Formula; Space group; System; Functional; Remark; γ_surf [J/m²]
CsF₆FeGa; P312, trigonal; (11-20) facet, 5.4 Å slab; DFT (LDA); doubtful: it includes the strain energy of another functional's geometry; 0.5
Al₅Co₄Ir; P4/mmm, tetragonal; (101) facet, 11.2 Å slab; BEEF-vdW; doubtful: it includes the strain energy of another functional's geometry; 2.7